TaCr2 [Fd-3m], Cd substituting for Ta, 1 in 8 by HSE06 => DOS within ~0.4 eV of EF 0.491 states/eV per atom
silver copper tin sulfide Ag₂CuSnS₄ [I-4] by HSE06 => DOS within ~0.4 eV of EF 0.510 states/eV per atom
WNi7 [P-6m2], Fe substituting for Ni (site 2 of 3), 1 in 21 by PBEsol => DOS within ~0.4 eV of EF 1.239 states/eV per atom, spin polarization near the Fermi level -11.68 %, total magnetic moment per cell 3.129 μ_B, largest local magnetic moment (spin contribution) 1.986 μ_B
HfCu2Al [P63/mmc] by r²SCAN+D3(BJ)-ATM => DOS within ~0.4 eV of EF 0.328 states/eV per atom
Ag₅Al₃ intermetallic [R3m], substitutional cadmium impurity at the silver site (CdAg) (site 4 of 5), 1-in-20 replacement by MS1 (remark: doubtful) => DOS within ~0.4 eV of EF 0.269 states/eV per atom
RhPt5In2 [Pbam], neutral Pt-on-Rh antisite, 32-atom cell by PBEsol => DOS within ~0.4 eV of EF 0.750 states/eV per atom
A15 Cr3Rh [Pm-3n], Cu substituting for Rh, 1 in 8 by rev-vdW-DF2 => DOS within ~0.4 eV of EF 1.385 states/eV per atom
CrCo4Ga3 [P4/mmm], Sn substituting for Ga (14-fold site), 8.33% Sn by PBEsol => DOS within ~0.4 eV of EF 0.707 states/eV per atom, total magnetic moment per cell 14.6 μ_B, largest local magnetic moment (spin contribution) 1.570 μ_B
cesium palladium fluoride CsPd₂F₅ [C2/c], neutral fluorine vacancy (VF) (site 1 of 2), supercell of 32 atoms by PBEsol => DOS within ~0.4 eV of EF 0.356 states/eV per atom
1T-platinum diselenide, substitutional tin impurity at the platinum site (SnPt), 1-in-9 replacement by HSE06+D3(BJ) => DOS within ~0.4 eV of EF 0.035 states/eV per atom
vanadium selenide V₃Se₂ [I4/mmm] by r²SCAN+D3(BJ) => DOS within ~0.4 eV of EF 0.720 states/eV per atom
Fe2PtPdSiGe [P4mm] by r2SCAN => DOS within ~0.4 eV of EF 0.616 states/eV per atom, spin polarization near the Fermi level -59.02 %, largest local magnetic moment (spin contribution) 2.351 μ_B
ScVAu4 [P4/mmm], Ag substituting for Au (next to 5 Au, 4 Sc and 1 V), 1 in 16 by HSE06 (remark: doubtful: the cells may be in different spin or electronic states, so their differences needn't come from the stated change) => DOS within ~0.4 eV of EF 0.269 states/eV per atom, spin polarization near the Fermi level -1.50 %, total magnetic moment per cell 8.397 μ_B
potassium ruthenium oxide KRuO₃ [R-3m], substitutional iron impurity at the ruthenium site (FeRu), 1-in-8 replacement by PBEsol => DOS within ~0.4 eV of EF 0.340 states/eV per atom, spin polarization near the Fermi level -6.11 %, total magnetic moment per cell 1.295 μ_B, largest local magnetic moment (spin contribution) 1.062 μ_B
IrGe4 [C2/c], neutral Ir vacancy, 30-atom cell by HSE06 (remark: doubtful: the cells may differ in a second way, such as a distortion that only some of them made, so their differences needn't come from the stated change) => DOS within ~0.4 eV of EF 0.241 states/eV per atom
Ag₆Zn₆Sn intermetallic [C2/m], substitutional gallium impurity at the zinc site (GaZn) (site 1 of 2), 1-in-12 replacement by r2SCAN => DOS within ~0.4 eV of EF 0.237 states/eV per atom